First-principles data

(010) ordered Ta0.5Nb0.5Ga3 surface [C2/m, monoclinic], 9.6 Å thick / PBE / average nearest-neighbor distance ⟨d_NN⟩ 2.676 angstrom / geometric slab thickness excluding atomic radii 7.931 angstrom / closest atom–atom distance 2.606 angstrom
SnSO [Pna21, orthorhombic] / PBE / avg. distance from S to its 3 NNs 2.557 angstrom
(100) TiNiGe surface [Pnma, orthorhombic], 9.2 Å thick / LDA / E_vac − E_F 3.22 eV
(100) AlPb surface [C2/m, monoclinic], 15.8 Å thick / BLYP / E_vac − E_F 3.32 eV
Al4N3P [P3m1, trigonal] / LDA / atomic volume 12.2 A^3/atom
(110) zinc selenide surface, 11.9 Å thick / PET-OMAD-S (machine-learned potential) / surface energy per unit area 0.39 J m⁻²; vs experiment: surface energy 0.6 J/m² ((110) face, fracture energy, fracture experiments)
(100) Cu2ScN2I surface [I-4m2, tetragonal], 6.1 Å thick / SevenNet-l3i5 (machine-learned potential) / surface energy per unit area 0.36 J m⁻²
RhIr3O8 [Cmmm, orthorhombic], neutral Rh on the Ir site (Rh_{Ir}) (site 2 of 2), 24-atom supercell, referenced to the pure elements / LDA (remark: doubtful) / formation enthalpy -0.07 eV